Calculated properties

The band of the O-C stretch of CH3 bonded to O (the 3rd highest in wavenumber of 3 such; one mode per cell) at the reacting site before the step O-Hf(OMe)3* + H2O → O-Hf(OH)(OMe)2* + MeOH (earlier: Hf(OMe)4 monomer binds at O-H and loses OMe as MeOH) on α-cristobalite SiO2(101) with 4.9 single silanols per nm² (1.6 nm² cell) was studied in GGA-PBEsol, where its mean bond length ⟨r⟩ of the stretching bonds equals 1.422 angstrom. Within GGA-PBEsol, the band of the symmetric Si-H stretch of SiH3 bonded to Si (one mode per cell) at the reacting site after the step Si2H6(g) → SiH3* + SiH3* (at two bonded surface atoms (bare Si and bare Ge)) on otherwise hydrogen-terminated Si(110) surface (cell covering 1.3 square nanometres) (remark: the product may have lower forms) is found to have a mean bond length ⟨r⟩ of the stretching bonds of 1.503 angstrom. Within GGA-PBEsol, the band of the Si-N stretch of NH2 bonded to Si (mixed with the antisymmetric Si-N stretch of NH bonded to two Si; 4 modes per cell) at the reacting site before the step N-H* + Hf(NMe2)4 → N-Hf(NMe2)3* + HNMe2 on (10-10)-oriented β-Si3N4 with 4.5 NH2 and 4.5 NH surface species per nm² (cell covering 1.3 square nanometres) is found to have a mean bond length ⟨r⟩ of the stretching bonds of 1.738 angstrom. Within rev-vdW-DF2, the band of the antisymmetric Ru-B stretch of B bonded to three Ru (the lower in wavenumber of 2 such; one mode per cell) at the reacting site after the step BH3 → BH2* + H* on clean Ru(0001) surface (cell covering 1.0 square nanometres) (remark: the product may have lower forms) is found to have a mean bond length ⟨r⟩ of the stretching bonds of 2.102 angstrom. Within r2SCAN+rVV10, the band of the antisymmetric Si-F stretch of F bonded to Si (the higher in wavenumber of 2 such; one mode per cell) at the reacting site before the step F* + SiF3* → SiF4 (earlier: SiF4 dissociates at its bond to F) on clean Ir(111) surface (cell covering 1.0 square nanometres) is found to have a mean bond length ⟨r⟩ of the stretching bonds of 1.584 angstrom and a longitudinal Cartesian force constant between the bonded atoms of 30.6 eV/Å². Within r2SCAN+rVV10, the band of the antisymmetric N-C stretch of CH3 bonded to N (mixed with the rock of CH3 bonded to N; the higher in wavenumber of 2 such; 2 modes per cell) at the reacting site after the step Hf(NMe2)4 → Hf(NMe2)3* + NMe2* on bare GaN(10-10) (1.0 nm² cell) (remark: the product may have lower forms) is found to have a mean bond length ⟨r⟩ of the stretching bonds of 1.468 angstrom, a longitudinal Cartesian force constant between the bonded atoms of 18.4 eV/Å² and a weight of the assigned motion in the band of 62 %. The band of the N-H stretch of NH bonded to three Mo (one mode per cell) at the reacting site after the step NH2* → NH* + H* (earlier: NH2 is adsorbed alone) on clean Mo(110) surface (cell covering 1.1 square nanometres) was studied in rev-vdW-DF2 (remark: the product may have lower forms), where its mean bond length ⟨r⟩ of the stretching bonds equals 1.028 angstrom. Within r2SCAN+rVV10, the band of the symmetric C-H stretch of CH3 bonded to Sn (3 modes per cell) at the reacting site before the step O-SnMe3* + H2O → O-SnMe2(OH)* + CH4 (earlier: SnMe4 binds at O-H and loses Me as CH4) on a-InGaZnO4 surface at a coverage of 6.9 OH/nm² (cell covering 1.2 square nanometres) (remark: one small patch, and a learned potential made the glass) is found to have a mean bond length ⟨r⟩ of the stretching bonds of 1.092 angstrom and a longitudinal Cartesian force constant between the bonded atoms of 30.8 eV/Å². Within r2SCAN+rVV10, the band of the Mo-O stretch of O bonded to Al and Mo (one mode per cell) at the reacting site after the step O-MoCl4* + H2O → O-MoCl3(OH)* + HCl (earlier: MoCl5 binds at O-H and loses Cl as HCl) on surface-hydroxylated α-Al2O3(0001) with bridge-bonded OH at an areal density of 15.3 nm⁻² (cell covering 1.4 square nanometres) (remark: the product may have lower forms) is found to have a mean bond length ⟨r⟩ of the stretching bonds of 1.733 angstrom and a longitudinal Cartesian force constant between the bonded atoms of 38.5 eV/Å².